At the hybrid DFT (HSE06) level, CuCd2GaTe4 [I-4] shows a calculated least direct gap of 1.32 eV.
According to r2SCAN+rVV10, Cs2SnS3 [C2/m] has a volume of 36 Å³ per atom.
At the DFT (r2SCAN) level, Ta3Nb2Ge4 [P2_1/c] shows a density of 11.15 g/cm³, an energy above competing phases of 79 meV/atom, a cohesive energy of 6.15 eV/atom and a states at Fermi level of 0.48 per eV per atom.
At the DFT (r2SCAN) level, Mg3Al14O24 [Cm] shows a magnetic moment of 0.0 μB per atom.
According to r2SCAN+rVV10, CaAgSeF [P4/nmm] has a formation energy of -2.2 eV per atom.
According to DFT (r2SCAN), PrThN2 [P4/mmm] (remark: 4f moments left out) has a magnetic moment of 0.0 μB per atom.
According to DFT (r2SCAN), CoGa2Al [Cmcm] has a shear modulus of 60 GPa and a Young's modulus of 153 GPa.
At the DFT (r2SCAN) level, the (10-12) facet of Ta2GeC [P6_3/mmc] shows a surface energy of 2.3 J/m².
According to r2SCAN+rVV10, Cd3MnTe4 [Pmm2] has a formation energy of -0.5 eV per atom.
According to DFT (r2SCAN), the (102) surface of Ca3IrZn2 [Pnma] has a work function of 2.8 eV.
According to DFT (r2SCAN), Pd6CuTe [C2/m] has a volume of 15 Å³ per atom.
According to DFT (r2SCAN), Y3PtAl3Ge2 [P-62m] has a magnetic moment of 0.0 μB per atom.
According to HSE06+D3, HfZr2Se6 [P-3m1] has a calculated least direct gap of 1.56 eV, a calculated band gap with spin-orbit coupling of 0.47 eV, a density of 6.49 g/cm³ and an energy above competing phases of 0 meV/atom.
At the DFT (LDA) level, the (11-24) facet of BaPdZn [P6_3/mmc] shows a surface energy of 0.8 J/m².
According to r2SCAN, without spin-orbit coupling, over all directions, 2H-YCuO2 [P63/mmc] has an electron effective mass of 0.83 electron masses.
At the DFT (r2SCAN) level, MnFeAl4 [P4/mmm] (without spin polarization) shows a formation energy of -0.2 eV per atom.
According to DFT (r2SCAN), osmium diselenide (OsSe2) [Pa-3] has a magnetic moment of 0.0 μB per atom.
According to r2SCAN+U, Mg7FeSi4O16 [P-1] has a bulk modulus of 133 GPa.
At the DFT (r2SCAN) level, a neutral Y vacancy in Y4PtCu3 [Pmm2] (Y-rich) shows a formation energy of 2.8 eV.
According to DFT (r2SCAN), Cs2SrF4 [I4/mmm] has a magnetic moment of 0.0 μB per atom.
At the a learned potential, in random cells that it relaxed and DFT didn't level, ReAlGe [I4mm] (pair: Al Ge) shows an ordering energy by a learned potential, in cells that it relaxed and DFT didn't of 35 meV per atom.
According to r2SCAN+rVV10, the (100) facet of wakefieldite (yttrium vanadate) has a semilocal electron affinity of 4.62 eV and a semilocal ionisation energy of 7.95 eV.
At the r2SCANh level, Hg8Cd7TiTe8S8 [P1] shows a volume of 30 Å³ per atom.
According to DFT (r2SCAN), a neutral iron vacancy in V3Fe4Ga [R-3m] (μ_Fe at the Fe-rich limit) has a formation energy of 1.1 eV.